Co4GeSi3 (#4), +2.4% uniaxial strain along [010] / r2SCAN meta-GGA / theoretical E_gap 0.0 eV
B2 PdIn, at 3 GPa / r2SCAN meta-GGA / density of states within about 0.2 eV of the Fermi energy 0.304 states/eV per atom / average electron speed at the Fermi level 11.30 10⁵ m/s
W3MoS8 (#44), -3% uniaxial strain along [100] / PBE+D3(BJ) / lattice parameter along the a axis 3.058 Å / unit cell dimension b 24.32 Å / cell length c 5.494 Å / crystal density 7.349 g/cm³ / average distance from each atom to its closest neighbor 2.390 Å / shortest bond length from S to its first coordination sphere 2.385 Å
Li4PCl (#166), +1% biaxial strain in the (0001) plane / DFT-LDA / atomic volume 17 Å^3/atom
vacancy-ordered double perovskite Cs2WCl6 / revPBE / theoretical E_gap 0.0 eV
Mg2Cu3O5 (#44) / GGA-PBEsol / crystal density 5.036 g/cm³ / average distance from each atom to its closest neighbor 1.952 Å / lattice parameter along the a axis 3.599 Å / unit cell dimension b 17.81 Å / cell length c 3.284 Å / average distance from the Cu site to its 4 nearest neighbors 1.944 Å
CuAu-ordered GaAlAs2 (#115) / DFT-LDA / atomic volume 22 Å^3/atom
rutile NbO2 (#136) / PW91 / density of states within about 0.2 eV of the Fermi energy 0.509 states/eV per atom
Co3PdB2 (#42), +1.5% uniaxial strain along [001] / GGA-PBEsol / maximum first-shell Co–neighbour separation r_max 2.757 Å / ⟨ε_⊥⟩ -0.563 %
InGaPSb (P3m1) / GGA-PBEsol / atomic volume 27 Å^3/atom
MnFe2Co2Ni7 (#38) / SevenNet-0 (machine-learned potential) / atomic volume 11 Å^3/atom
Th3Ge2 (#127), -2.25% biaxial strain in the (001) plane / PET-OMat-S (machine-learned potential) (remark: without LO-TO splitting) / highest optical phonon frequency at Γ 188 cm-1
Ba2InTaO6 (#225) / MACE-MPA-0 (machine-learned potential) / atomic volume 15 Å^3/atom
ZnPbSSe (#160) / GGA-PBEsol / E_form -0.5 eV per atom
Sc3In2N5 (#139), -1% biaxial strain in the (001) plane / PET-OMat-S (machine-learned potential) / lowest optical-branch frequency at the BZ center (negative for an imaginary mode) 102.8 cm-1
Ag2InGaO4 (#187) / MACE-MPA-0 (machine-learned potential) / E_form -1.2 eV per atom